Computed values

When ZnWO4 (I41/a) is calculated with hybrid DFT (HSE06), the crystal density is 7.506 g cm⁻³, the mean distance to the closest neighbouring atom is 1.838 Å, the a is 4.820 Å, the c is 11.93 Å and the mean Zn–neighbor distance (8 nearest neighbors) is 2.348 Å. Measurements on ZnWO4 (wolframite, P2/c) find a density of 7.872 g/cm³ (298 K, X-ray diffraction).
When Rb4CuAu3O8 (Cm) is calculated with hybrid DFT (HSE06), the crystal density is 5.399 g cm⁻³, the mean distance to the closest neighbouring atom is 2.145 Å, the a is 9.647 Å, the b lattice parameter is 11.74 Å, the c is 6.564 Å and the angle between the a and c axes of the conventional cell is 111.6 deg.
When CaMg3O12 (C2) is calculated with hybrid DFT (HSE06), the crystal density is 3.131 g cm⁻³, the mean distance to the closest neighbouring atom is 1.609 Å, the a is 12.22 Å, the b lattice parameter is 5.355 Å, the c is 5.535 Å and the angle between the a and c axes of the conventional cell is 116.7 deg.
When Sn3SiO8 (P2/m) is calculated with DFT (r2SCAN), the crystal density is 6.464 g cm⁻³, the mean distance to the closest neighbouring atom is 1.936 Å, the a is 4.593 Å, the b lattice parameter is 3.087 Å, the c is 9.281 Å and the angle between the a and c axes of the conventional cell is 91.12 deg.
We ran DFT (r2SCAN) on TaIrCuNi3 (R3m) and found that its crystal density is 14.05 g cm⁻³, its mean distance to the closest neighbouring atom is 2.462 Å, its a is 4.684 Å, its c is 11.44 Å, its mean Cu–neighbor distance (6 nearest neighbors) is 2.337 Å and its mean Ni–neighbor distance (6 nearest neighbors) is 2.340 Å.
We ran DFT (r2SCAN) on CdCa4O5 (C2/m) and found that its crystal density is 4.269 g cm⁻³, its mean distance to the closest neighbouring atom is 2.380 Å, its a is 11.21 Å, its b lattice parameter is 3.394 Å, its c is 8.278 Å and its angle between the a and c axes of the conventional cell is 119.4 deg.
When Sr4AlIn3 (Pm) is calculated with DFT (r2SCAN), the crystal density is 4.139 g cm⁻³, the mean distance to the closest neighbouring atom is 3.103 Å, the a is 7.360 Å, the b lattice parameter is 4.962 Å, the c is 8.619 Å and the angle between the a and c axes of the conventional cell is 113.0 deg.
We ran DFT (r2SCAN) on Ni4Co4Si3Ge (Pm) and found that its crystal density is 8.121 g cm⁻³, its mean distance to the closest neighbouring atom is 2.296 Å, its a is 4.961 Å, its b lattice parameter is 3.669 Å, its c is 7.049 Å and its angle between the a and c axes of the conventional cell is 90.10 deg.
We ran DFT (PBEsol) on Ga2AlP3 (F222) and found that its crystal density is 4.486 g cm⁻³, its mean distance to the closest neighbouring atom is 2.477 Å, its a is 2.791 Å, its b lattice parameter is 6.765 Å, its c is 20.34 Å and its mean P–neighbor distance (6 nearest neighbors) is 2.593 Å.
When Cu2Ta3NbSb6 (Fmm2) is calculated with DFT (r2SCAN), the crystal density is 10.47 g cm⁻³, the mean distance to the closest neighbouring atom is 2.792 Å, the a is 7.514 Å, the b lattice parameter is 7.535 Å, the c is 16.74 Å and the mean Nb–neighbor distance (9 nearest neighbors) is 2.879 Å.
When Ti4N4SO (Cm) is calculated with DFT (r2SCAN), the crystal density is 2.933 g cm⁻³, the mean distance to the closest neighbouring atom is 1.912 Å, the a is 5.911 Å, the b lattice parameter is 10.61 Å, the c is 5.337 Å and the angle between the a and c axes of the conventional cell is 90.92 deg.
We ran DFT (r2SCAN) on Li9SbAs2 (Immm) and found that its crystal density is 3.007 g cm⁻³, its mean distance to the closest neighbouring atom is 2.669 Å, its a is 4.439 Å, its b lattice parameter is 6.251 Å, its c is 13.30 Å and its mean Sb–neighbor distance (8 nearest neighbors) is 2.808 Å.
When Y4BiTe2S (Imma) is calculated with DFT (r2SCAN), the crystal density is 6.299 g cm⁻³, the mean distance to the closest neighbouring atom is 3.033 Å, the a is 8.601 Å, the b lattice parameter is 12.16 Å, the c is 8.591 Å and the mean Te–neighbor distance (6 nearest neighbors) is 3.034 Å.
When CaZn3RuO6 (R-3c) is calculated with DFT (r2SCAN), the crystal density is 5.413 g cm⁻³, the mean distance to the closest neighbouring atom is 1.965 Å, the a is 9.115 Å, the c is 11.09 Å, the mean Ca–neighbor distance (6 nearest neighbors) is 2.354 Å and the mean Zn–neighbor distance (6 nearest neighbors) is 2.317 Å.
We ran rVV10 on Sn2GeZnO4 (Pm) and found that its crystal density is 5.015 g cm⁻³, its mean distance to the closest neighbouring atom is 2.016 Å, its a is 4.664 Å, its b lattice parameter is 3.328 Å, its mean Sn–neighbor distance (3 nearest neighbors) is 2.159 Å and its mean Ge–neighbor distance (3 nearest neighbors) is 2.001 Å.
When GaAl3SbPAs2 (Amm2) is calculated with hybrid DFT (HSE06), the crystal density is 3.960 g cm⁻³, the mean distance to the closest neighbouring atom is 2.444 Å, the a is 4.065 Å, the b lattice parameter is 8.142 Å, the c is 11.48 Å and the mean P–neighbor distance (4 nearest neighbors) is 2.429 Å.
We ran DFT (PBEsol) on ZnAl2SnN4 (Pm) and found that its crystal density is 5.122 g cm⁻³, its mean distance to the closest neighbouring atom is 1.922 Å, its a is 5.278 Å, its b lattice parameter is 3.238 Å, its c is 5.579 Å and its angle between the a and c axes of the conventional cell is 90.01 deg.
When Zn4Cd6SeSTe8 (P1) is calculated with DFT (PBEsol), the crystal density is 5.734 g cm⁻³, the mean distance to the closest neighbouring atom is 2.586 Å, the a is 7.589 Å, the b lattice parameter is 8.783 Å, the c is 9.843 Å and the mean Se–neighbor distance (4 nearest neighbors) is 2.608 Å.
When Au4In3SbO8 (R-3m) is calculated with DFT (r2SCAN), the crystal density is 9.346 g cm⁻³, the mean distance to the closest neighbouring atom is 2.092 Å, the a is 6.766 Å, the c is 18.58 Å, the mean In–neighbor distance (6 nearest neighbors) is 2.201 Å and the mean Sb–neighbor distance (6 nearest neighbors) is 2.259 Å.
We ran hybrid DFT (HSE06) on Ba2SrLu4O9 (R32) and found that its crystal density is 7.792 g cm⁻³, its mean distance to the closest neighbouring atom is 2.266 Å, its a is 5.974 Å, its c is 24.95 Å, its mean Ba–neighbor distance (3 nearest neighbors) is 2.718 Å and its mean Sr–neighbor distance (3 nearest neighbors) is 2.476 Å.
When Ru4AlGe5 (Amm2) is calculated with DFT (r2SCAN), the crystal density is 9.253 g cm⁻³, the mean distance to the closest neighbouring atom is 2.583 Å, the a is 4.508 Å, the b lattice parameter is 4.511 Å, the c is 14.02 Å and the mean Al–neighbor distance (14 nearest neighbors) is 2.802 Å.
We ran r2SCAN+D3(BJ) on Zr3O2Se3Te (Cm) and found that its crystal density is 5.085 g cm⁻³, its mean distance to the closest neighbouring atom is 2.355 Å, its a is 15.07 Å, its b lattice parameter is 3.527 Å, its c is 8.764 Å and its angle between the a and c axes of the conventional cell is 110.1 deg.
When CuGaS2 (C2/m) is calculated with DFT (PBEsol), the crystal density is 4.339 g cm⁻³, the mean distance to the closest neighbouring atom is 2.193 Å and the mean S–neighbor distance (4 nearest neighbors) is 2.358 Å. As measured, CuGaS2 (gallite, I-42d) has a density of 4.35 g/cm³ (calculated from X-ray cell).
We ran hybrid DFT (HSE06) on Zn2AlIn3Si2N8 (C2) and found that its crystal density is 5.762 g cm⁻³, its mean distance to the closest neighbouring atom is 1.868 Å, its a is 6.577 Å, its b lattice parameter is 8.926 Å, its c is 6.582 Å and its angle between the a and c axes of the conventional cell is 90.01 deg.